Simulation summary

When the reaction P=O + H2 → P(H)-OH of one molecule with one P=O bond in phosphorus-doped oxide (PSG) with 1 P per 8 Si (Si$_{32}$P$_4$O$_{74}$ cell) (at one 1.45 Å bond picked as typical, with the attacked P bonded to O at 1.45, O at 1.55, O at 1.58 and O at 1.58 Å, and the double bond's O to 1 P, in the product) is calculated with r²SCAN+rVV10 (remark: the glass is a bond-switching model), the net atomic charge on the attacked P (Bader) is 3.58 e, the Bader atomic charge of O in the double bond is -1.38 e, the partial charge (Bader) on the attacking H of the molecule is -0.55 e and the Bader effective charge of the H atom that undergoes transfer is 0.65 e.